PBE+D3(BJ) run on PdNb2O3S3 (space group No. 8), 2D sheet, 2 layers finished: density of electronic states g(E) within roughly 0.2 eV on either side of the Fermi level = 0.132 states/eV per atom
HSEsol run on tungsten sulfide selenide, 2D sheet (remark: doubtful) finished: ionization potential (IP) = 5.68 eV
GLLB-SC run on Cd2HgF6 (space group No. 71) (remark: doubtful) finished: hole effective mass (harmonic mean over directions) = 4.335 mₑ
TPSS run on SnSiGe2O8 (space group No. 44) finished: electron effective mass m* = 0.24 mₑ
GFN1-xTB (tight binding) run on InGaAl4P4As2 (space group No. 5) finished: longitudinal wave velocity of the polycrystalline aggregate = 5.547 km/s, speed of sound (shear waves, polycrystal) = 2.894 km/s, Debye characteristic temperature from elastic data = 341.7 K
DFT (PBE) run on half-Heusler ScAuSn (space group F-43m), (110) surface, 9.1 Å film finished: workfunction = 4.10 eV
rVV10 run on GeBi2Te4 (space group R3m), sheet, 1 layer finished: average nearest-neighbour interatomic distance = 3.071 Å, vertical distance between the top and bottom atoms = 11.54 Å, a-axis lattice constant = 4.381 Å
DFT (LDA) run on Ge2Sc2Te5 (space group No. 164) finished: formation energy from the elements = -0.71 eV/atom
DFT (r2SCAN) run on InGaS3 (space group P1), Pb substituting for In (4-fold site), 1 in 6 (remark: doubtful: it includes the strain energy of another functional's geometry) finished: substitutional energy = 1.78 eV
rev-vdW-DF2 run on (110)-oriented rock-salt zirconium(III) nitride surface (space group No. 225), 8.1 Å film (remark: doubtful: it includes the strain energy of another functional's geometry) finished: surface formation energy = 3.00 J/m²
DFT (r2SCAN) run on HfSn2 (space group P6222), (0001) surface, 5.1 Å film finished: calculated band gap Eg = 0.00 eV
DFT (PBEsol) run on (010)-oriented Li2FeCoO4 surface (space group No. 12), 5.6 Å film finished: electron affinity = 4.55 eV
PBE+D3(BJ) run on WSTe (space group R3m), sheet, 4 layers finished: average nearest-neighbour interatomic distance = 2.524 Å, vertical distance between the top and bottom atoms = 22.90 Å, mean interlayer distance = 6.499 Å
DFT (PBE) run on L12 Ni3Fe, substitutional cobalt on the nickel site (Co_Ni), 1 in 24 finished: a-axis lattice constant = 3.540 Å, average of the 12 shortest interatomic distances from the doping site = 2.500 Å, lattice volume change on a per-atom basis = -0.077 %
DFT (PBEsol) run on cubic potassium metatantalate, substitutional nitrogen on the oxygen site (N_O), 1 in 24 finished: cell spin magnetic moment = 0.999 μ_B, largest on-site spin moment = 0.441 μ_B
DFT (PBEsol) run on CdCu3S4 (space group P3m1) finished: a-axis lattice constant = 3.688 Å, lattice constant c = 12.55 Å